First-principles data

gaseous NiCl2(PH3); r2SCAN-D4//PBE0-D3(BJ) (remark: a ground state's spin is unsure); relative energy of the broken-symmetry singlet (triplet = 0) 16.9 kJ/mol
gaseous WOBr2; ωB97M-V//PBE0-D3(BJ) (remark: a ground state's spin is unsure); energy of the broken-symmetry singlet relative to the triplet 9.1 kJ/mol
gaseous TiI2; ωB97M(2)//PBE0-D3(BJ); relative energy of the broken-symmetry singlet (triplet = 0) 39.2 kJ/mol
gaseous NiCl2(SMe2); PBE0-D3(BJ); relative energy of the broken-symmetry singlet (triplet = 0) 38.8 kJ/mol